Compound	Symmetry	System	Method	Remark	Result	observed
Hg2Mg3SeTe4	R3m	ε_biax = +2% in the (0001) plane, all other strains zero	r2SCAN	-	theoretical min. direct gap 0.683 eV	-
AuO2Sc	R-3m	-	HSE06	-	theoretical min. direct gap 2.951 eV; directionally averaged hole effective mass (harmonic mean) 0.393 m₀; G_Hill 48.25 GPa; modulus of elasticity (Hill average) 130.6 GPa; single-crystal elastic constant C11 217.7 GPa; single-crystal elastic constant C12 72.98 GPa	-
Ge2O8TiZr	I-4	+2.4% equibiaxial strain in (001)	r2SCAN	-	theoretical min. direct gap 2.760 eV	-
rock salt strontium oxide	-	+2% equibiaxial strain in (110)	DD-r²SCANH	-	theoretical min. direct gap 5.979 eV	unstrained SrO (NaCl type, Fm-3m): smallest direct gap = 5.79 eV (single crystal, 2 K, direct gap at X point)
O3Sr2Zn	P-3m1	fixed Ca2ZnO3 cell	LDA	-	theoretical min. direct gap 3.202 eV	-
Ga5In3S3Se5	P3m1	-	LDA	-	theoretical min. direct gap 0.678 eV	-
CH7P7O4	Pc	-	r²SCAN+D3(BJ)	-	theoretical min. direct gap 1.739 eV	-
Pb5S5SeSn	P3m1	-	HSE12	-	theoretical min. direct gap 0.636 eV	-
alpha-krypton difluoride	-	external pressure of 1 GPa	DD-r²SCANH	-	theoretical min. direct gap 8.214 eV	-
Br7STa3	Cm	-1.5% axial strain in the [010] direction	HSE12	-	theoretical min. direct gap 1.920 eV; median optical excitation energy 6.948 eV	-
C6H8N10O10	P-1	+0.8% equibiaxial strain in (010)	B3PW91	-	theoretical min. direct gap 3.977 eV	-
Cd2CsNa2O4Rb	C2	+1.2% equibiaxial strain in (001)	HSE06	-	theoretical min. direct gap 2.630 eV	-
F3Li3MoO3	R3	-	r2SCAN	-	theoretical min. direct gap 4.570 eV	-
ordered InTe0.5Se0.5	P-3m1	-	rev-vdW-DF2	doubtful: the gap is so narrow that the bands may be crossed or inverted	theoretical min. direct gap 0.092 eV	-
Al3Mg3O14Si2Ta	P321	-	evGW0@r²SCAN	-	theoretical min. direct gap 7.543 eV	-
rock-salt InN	Fm-3m	-2.4% biaxial strain in the (001) plane, other dimensions held	PBEsol	-	theoretical min. direct gap 1.228 eV	unstrained InN (P63mc): band gap = 0.7 eV (approximate)